Compound, System, Theory, Remark, Φn (P pointing away from the interface) [eV], Electron Schottky barrier height with polarization pointing toward the interface [eV], φBp at the interface where P points from the electrode into the film [eV], Hole Schottky barrier height with polarization pointing toward the interface [eV]
short-circuited Pt(001)/BaTiO3(001)/Pt(001) capacitor with a tetragonal P4mm film, "N = 17 cation planes, TiO2-terminated, fcc Pt with the film's in-plane lattice constant, sharp-interface single-domain model, Sn on all terminal cation sites of the top interface, P oriented from the bottom interface toward the top", LDA on r2SCAN+rVV10 geometries, the same calculation in HSE06 missed its lab check, 0.33, 1.30, 1.46, 0.50